Within r²SCAN, a Ga atom (neighbours O at 1.78, 1.85 and 1.87 Å; nearest metal Zn at 2.81 Å; 1.7 Å from the defect) with the most spin in its sphere at an O vacancy (charge +1; the missing O was bonded to 2 In, 1 Ga and 1 Zn; nearest metals Ga at 1.7 Å, In at 2.4 Å, Zn at 2.6 Å, In at 2.8 Å and Zn at 3.2 Å) in amorphous InGaZnO4 (remark: a learned potential made the glass; this form is never the stable one in HSE06) is found to have a site-projected s spin magnetisation (PAW sphere) of 0.082 electrons, a p-electron spin moment of the atom within its PAW sphere of 0.093 electrons and a d contribution to the atomic spin moment inside the PAW sphere of 0.008 electrons.